First-principles data

We ran HSEsol on In₂Cs₂As₂O(010) surface (C2/m, no. 12) (8.7 Å thick layer) and found that its ionization energy is 4.15 eV.
When SnPd₂ (Pnma, no. 62) is calculated with rev-vdW-DF2, the density of states within about 0.4 eV of the Fermi level is 0.357 states/eV per atom.
We ran HSE06 hybrid DFT on Al₂Ga₃NP₄(010) surface (Cm, no. 8) (5.6 Å thick layer) and found that its surface energy is 0.92 J/m2.
We ran PET-OMAD-S (machine-learned potential) on the Cuᵢ⁰ defect in In₂CuAu₈ (Immm, no. 71) (relative to the pure elements, supercell of 33 atoms) and found that its defect formation energy is 0.10 eV.
When Ag₈Sb(100) surface (I4/mmm, no. 139) (4.3 Å thick layer) is calculated with r2SCAN meta-GGA, the surface energy is 1.00 J/m2.
When the Mo_W defect (site 4 of 4) in AlW₄NbN₆ (P3m1, no. 156) (x_Mo = 6.25%) is calculated with GGA-PBEsol (remark: doubtful: the cells may differ in a second way, such as a distortion that only some of them made, so their differences needn't come from the stated change), the density of states within about 0.4 eV of the Fermi level is 0.573 states/eV per atom.
When the Al_Co⁰ defect in Al₃Co₂RhHf₃ (P31m, no. 157) (periodic cell with 27 atoms) is calculated with GGA-PBEsol, the density of states within about 0.4 eV of the Fermi level is 0.570 states/eV per atom.
When Sn₂Pd₄CaSr (P6̄m2, no. 187) is calculated with HSE06 hybrid DFT, the density of states within about 0.4 eV of the Fermi level is 0.372 states/eV per atom.
When the Zr_Hf defect in Nb₂HfC₂ (C2/m, no. 12) (on 1 of 7 sublattice sites) is calculated with MACE-MPA-0 (machine-learned potential), the substitution energy is 0.16 eV.
We ran r2SCAN+SOC on the In_Mg defect (site 2 of 4) in Ag₄Mg₇Ca₃ (C2/m, no. 12) (on 1 of 21 sublattice sites) and found that its density of states within about 0.4 eV of the Fermi level is 0.491 states/eV per atom.
When the Ag_Pt defect (site 1 of 3) in Pt₁₀Na₃Si₅ (R32, no. 155) (on 1 of 20 sublattice sites) is calculated with r2SCAN meta-GGA, the lattice constant a is 10.26 Å, the lattice constant c is 10.15 Å, the mean distance from the doped site to its 3 nearest neighbours is 2.693 Å and the change in volume per atom is 1.146 %.
When Ru₅Zr₄Y(101) surface (P4/mmm, no. 123) (9.6 Å thick layer) is calculated with HISS, the calculated band gap is 0.00 eV.
We ran HSE12s on Al₃YO₆ (C2/c, no. 15) and found that its calculated band gap is 6.63 eV.
When Sc₂CS(112̄0) surface (P6₃/mmc, no. 194) (8.5 Å thick layer) is calculated with GGA-PBEsol, the calculated band gap is 0.16 eV.
When a sheet of WReSSe3 (Pmn21) (2 layers) is calculated with HSE03+SOC (remark: doubtful: the cells may differ in a second way, such as a distortion that only some of them made, so their differences needn't come from the stated change), the work function is 4.37 eV.
We ran rev-vdW-DF2 on a (001) slab of Au₂Sr₃Ge₂ (slab thickness of about 14 Å, indexed in the ordered cell, Sr atoms nearest the surface replaced with Ba) and found that its calculated band gap is 0.00 eV.
When a (101̄0) slab of Al₃Ga₂IrSc₃ (slab thickness of about 12 Å, indexed in the ordered cell, Ga atoms nearest the surface replaced with Sn) is calculated with BEEF-vdW, the work function is 3.90 eV.
We ran GGA-PBEsol on a neutral Pr vacancy in Sr2PrSbO6 (P21/c) (40-atom cell, from the pure elements) and found that its defect formation energy is 5.25 eV.
When AlIn₄Ti₅(101) surface (P4/mmm, no. 123) (11.6 Å thick layer) is calculated with GGA-PBEsol, the surface energy is 1.74 J/m2.
When the Au_Ni defect (6-fold site) in Ni₂La₂O₅ (C2/c, no. 15) (on 1 of 8 sublattice sites) is calculated with EV93, the net spin moment of the cell is 5.002 μB and the largest spin moment on one atom is 1.504 μB.
We ran HSE06 hybrid DFT on the (11-20) surface of Zr2W2C3 (R-3m) (4.7 Å film) and found that its density of states within about 0.2 eV of the Fermi level is 0.290 states/eV per atom.
When the V_S⁰ defect in Ag₂RbPS₂Se₂ (C2, no. 5) (periodic cell with 32 atoms) is calculated with HSE06 hybrid DFT, the calculated widest gap near the Fermi level is 1.928 eV and the calculated gap between filled and empty levels is 1.928 eV.
We ran GGA-PBEsol on AgScSe₂ (P3̄m1, no. 164) and found that its shear modulus (Hill average) is 25.36 GPa, its Young's modulus (Hill average) is 68.45 GPa, its elastic constant C11 is 114.5 GPa, its elastic constant C12 is 54.28 GPa, its elastic constant C13 is 55.69 GPa and its elastic constant C33 is 121.4 GPa.
When In₇Al (P6̄m2, no. 187) is calculated with vdW-DF3-opt1, the density of states within about 0.4 eV of the Fermi level is 0.457 states/eV per atom.
When the P_Se defect (site 3 of 3) in WSe₆ICl₆ (P1̄, no. 2) (on 1 of 12 sublattice sites) is calculated with HISS, the density of states within about 0.4 eV of the Fermi level is 0.293 states/eV per atom.
We ran r2SCAN meta-GGA on the V_Ni⁰ defect in AlNiCoNb (F4̄3m, no. 216) (periodic cell with 32 atoms) and found that its density of states within about 0.4 eV of the Fermi level is 0.606 states/eV per atom, its spin polarisation near the Fermi level is -36.36 %, its net spin moment of the cell is 13.68 μB and its largest spin moment on one atom is 1.561 μB.
We ran HISS on TaInO₄ (Cmmm, no. 65) and found that its calculated smallest direct gap is 5.028 eV.
When the Pt_Au⁰ defect in Au₂Pd₃Pt (P4/mmm, no. 123) (relative to the pure elements, supercell of 24 atoms) is calculated with r2SCAN-L (remark: doubtful: it includes the strain energy of another functional's geometry), the defect formation energy is 0.13 eV.
When RuV₇(100) surface (I4/mmm, no. 139) (10.5 Å thick layer) is calculated with r2SCAN+SOC (remark: doubtful: it includes the strain energy of another functional's geometry), the surface energy is 2.83 J/m2.
When Mo₂HfO₈ (Pmn2₁, no. 31) is calculated with r2SCAN meta-GGA, the volume is 17.8 Å³/atom.
We ran r2SCAN meta-GGA on the Cu_V defect in spinel V₂ZnO₄ (on 1 of 8 sublattice sites) (remark: not the ground state; doubtful: it includes the strain energy of another functional's geometry) and found that its substitution energy is 3.86 eV.
When In₈Au(100) surface (I4/mmm, no. 139) (19.6 Å thick layer) is calculated with r2SCAN meta-GGA, the density of states within about 0.2 eV of the Fermi level is 0.367 states/eV per atom.